DFT results

ordered Hf0.5Zr0.5O2 in P2_1, monoclinic, interstitial Pd, alloy with an ordered atomic arrangement; r2SCAN meta-GGA; Bader charge of the Pd atom (defect charge -3): -0.95 e; Bader charge of the Pd atom (defect charge -4): -1.17 e
Hf0.5Zr0.5O2 (polar orthorhombic, No. 29) doped with Y on 3.12% of cation sites and F on 1.56% of anion sites, stress-free, one Zr16Hf15YO63F SQS, monodomain, 1 = long axis, 3 = polarization direction with fluorite as the nonpolar reference; DFT-LDA (remark: not checked against measurements); piezoelectric constant d33: -3.0 pm/V; piezoelectric constant d31: -1.0 pm/V; piezoelectric constant d32: -2.3 pm/V; piezoelectric constant d15: -1.7 pm/V; piezoelectric constant d24: 8.2 pm/V; piezoelectric constant d33,f of a clamped film (along c): -4.13 pm/V